Simulation summary

Formula; Symmetry; Functional; Remark; Magnetic moment [μB/atom]
tetragonal CdCu₂GeTe₄; I4̄; r2SCAN+rVV10; -; 0.0
Ba4Al5; P63/mmc; r²SCAN; the magnetic order is undecided; 0.1
orthorhombic Cd₂Cu₃O₅; Cmmm; r²SCAN; -; 0.0
Ba2Ni2Ga; R-3m; r2SCAN+rVV10; the magnetic order is undecided; 0.2
triclinic In₂O₅P; P1̄; r2SCAN+rVV10; -; 0.0
triclinic WV₇Sr₃₂N₃₂; P1; r²SCAN; -; 0.0
GaAlTeO6; P42nm; r2SCAN+rVV10; -; 0.0
orthorhombic PdLu₃; Pnma; r²SCAN; -; 0.1